Calculated properties

Q: What does r²SCAN give for W2RuCo5 (space group Amm2)?
A: The lattice constant a is 4.110 Å, the lattice constant b is 5.144 Å, the lattice constant c is 8.912 Å, the density is 13.46 g/cm³, the mean distance to the nearest neighbour is 2.500 Å and the shortest distance from W to its first shell of neighbours is 2.501 Å.

Q: What does MACE-MPA-0 (machine-learned potential) give for La3SnC2 (space group I4/mmm)?
A: The energy of formation is -0.15 eV per atom.

Task: estimate the HSE result for Sc2MnCuC (space group P4/mmm) (remark: not the ground state).
Answer: density of states within about 0.2 eV of the Fermi level 0.286 states/eV per atom, spin polarisation near the Fermi level 28.49 % and largest spin moment on one atom 3.151 μB

Task: estimate the r²SCAN result for Ba2CdBi2 (space group Cmc21) (on the lattice of Ba2MgBi2).
Answer: calculated smallest direct gap 0.304 eV

Q: What does HSEsol give for CoAl2 (space group Fm-3m)?
A: The calculated band gap is 0.00 eV.

Task: estimate the r2SCAN+rVV10 result for Sr3TiGeO7 (space group I4mm).
Answer: mean electron mass 0.64 electron masses

Q: What does PET-OMAD-S (machine-learned potential) give for PbSnTeSe (space group Pmm2) (-1% uniaxial strain along [100])?
A: The volume is 30.2 Å³ per atom.

Task: estimate the MACE-MPA-0 (machine-learned potential) result for Nb4TaC4 (space group I4/m).
Answer: volume 12.4 Å³ per atom

Q: What does GGA-PBEsol give for LiHSe (space group Cc)?
A: The median energy of the optical transitions is 6.693 eV.

Q: What does r²SCAN give for Pt2Co2GeSi3 (space group Pm)?
A: The volume is 13.5 Å³ per atom.

Q: What does mBEEF give for CeZnPO (space group R-3m) (+0.75% biaxial strain in the (10-10) plane)?
A: The net moment is 0.25 μB per atom.

Task: estimate the GGA-PBEsol result for AuAgPd2In2 (space group P3m1).
Answer: density of states within about 0.2 eV of the Fermi level 0.382 states/eV per atom